According to rev-vdW-DF2, CO on the (111) surface of rhodium precovered with 4.0 carbon atoms per nm² (supercell area of 1.01 nm²) has a shortest bond from adsorbate C to surface Rh of 1.84 Å and a C-O bond length within the adsorbate of 1.15 Å.